First-principles data

formula, symmetry, system, theory, remark, result
MgO, Fm-3m, "recoiling Mg atom, bonded to 6 O, 184-atom cell at 0 K, kicked along [-0.03 0.87 1], 41° from pointing at a bonded neighbour, on a line that passes 0.2 Å from the Mg atom 3.0 Å ahead, one trajectory after a recoil of 39.1 eV", RPBE on r2SCAN geometries, "not checked against measurements; may depend on the cell's size, as an interstitial ended nearer an image of its vacancy", total formation energy of the relaxed residual defects 10.22 eV
N_O defect in a-In-Ga-O (In/Ga = 3/1), -, "O site with d(O–Ga) = 1.91 Å and d(O–In) = 2.20, 2.21, 2.33 Å in the defect-free cell", HSE06 (relaxed in HSE06), "a learned potential made the glass; not checked against measurements, and a related check on crystals missed; one site in one model", correlation energy U -1.26 eV
wurtzite AlN co-doped with Zn (16.7% of cation sites) and Si (16.7% of cation sites), -, "fully relaxed, single Al32Zn8Si8N48 SQS", HSE, this method missed its lab check, calculated band-gap energy (counting any defect levels) 3.97 eV
amorphous SiO2 with 4.1 OH per nm², -, "reaction O-H* + SiMe(NMe2)3 → O-SiMe(NMe2)2* + HNMe2 (SiMe(NMe2)3 = tris(dimethylamino)(methyl)silane), 1.45 nm² cell", r2SCAN+rVV10, one patch of a glass that a learned potential made; the slab has a lower form, net Bader charge of the reacting O atom at the TS -1.60 e; net Bader charge of the reacting H atom at the TS 0.41 e; net Bader charge of the reacting Si atom at the TS 3.10 e; net Bader charge of the reacting N atom at the TS -1.23 e
unsupported (111) nanosheet comprising 5 cationic layers of orthorhombic Pca21-Hf0.5Zr0.5O2, -, "c-axis polarization, plane-by-plane Hf/Zr alternation, top and bottom each with 4 × (2 F in place of one O) per 45 Å² cell", r2SCAN+rVV10, not checked against measurements; the k-mesh can miss a band edge, electron affinity of the P+ face measured from the bulk EC 4.11 eV; electron affinity from the bulk CBM at the negative polar surface 4.80 eV
Si-doped tetragonal ZrO2 (P42/nmc) with 6.25% of the cation sites substituted, -, "fully relaxed, single Zr30Si2O64 SQS", GGA-PBEsol, the same calculation in r2SCAN+rVV10 missed its lab check, relative energy (polar Pca2_1 phase = 0) -33.2 meV per formula unit
single Ru adatom on W(110) covered by one pseudomorphic Ag layer, -, -, r2SCAN+rVV10, the clean slab's structure differs between functionals; the added element's arrangement is assumed, "adatom–Ag bond length (shortest) at the most stable site 2.63 Å; had at the global-minimum site (zero at the clean surface's outermost atom) 1.91 Å; Bader charge at the most stable site 0.12 e; adatom local spin magnetic moment, magnitude, by Hirshfeld analysis at the energetically most favourable site 2.69 μ_B"
"indium zinc oxide (amorphous, 1 In per 3 Zn)", -, "O atom (bonded to 1 In and 3 Zn; 2.61 Å from the defect) at interstitial H (charge -1; as H on metal; nearest metals Zn at 1.6 Å, Zn at 1.7 Å, Zn at 2.6 Å, Zn at 2.6 Å and Zn at 2.8 Å)", LAK on r2SCAN geometries, "such values missed their lab check; a learned potential made the glass; usually not the lowest form at this charge; includes a lasting rearrangement of the glass; the sign means little, as η is near 1", ¹⁷O quadrupole coupling C_Q (eQV_zz/h) 1.75 MHz
"F-substituted, initially bare wurtzite ZnO(10-10) (3.0 O nm⁻² removed, 2 F added per O removed)", -, "removal of one surface atom as ZnF2(g), simulation cell with a 1.34 nm² cross-section parallel to the surface", HSE06//r2SCAN+rVV10, not checked against measurements; an upper bound, "removal energy at the easiest site found, with any ligands taken from the surface 3.55 eV"
C, Fd-3m, "As on C's site next to Mg on C's site, in its lowest form at each charge", HSE, -, "(+1/0) charge transition level above the VBM at -1.5% hydrostatic volume change 2.485 eV; (+1/0) charge transition level above the VBM at +1.5% hydrostatic volume change 2.358 eV; ε(+1/0) − E_VBM at -2% (001) biaxial strain, lowest-energy orientation 2.420 eV; ε(+1/0) − E_VBM at +2% (001) biaxial strain, lowest-energy orientation 2.013 eV; ε(+1/0) − E_VBM for the lowest-energy orientation under [110] uniaxial stress at -1% strain 2.433 eV; ε(+1/0) − E_VBM for the lowest-energy orientation under [110] uniaxial stress at +1% strain 2.344 eV"
"hcp-Ru symmetric tilt GB, GB plane (10-11), tilt axis [1-210]", -, -, r²SCAN, this method missed its lab check, grain boundary energy per unit area 0.590 J/m^2; ΔV/A 0.06 Å
cubic lanthanum oxide, Ia-3, "lithium in an interstitial position (Li_i), dopant-favourable growth limit, μ_Li − μ_Li(elemental) = 0 eV", r2SCAN with HSE06 band edges, a lower state may be missing; not checked against measurements, charge-state +1 formation energy (EF at the VB maximum) -3.63 eV; E_form (EF at midgap) -1.17 eV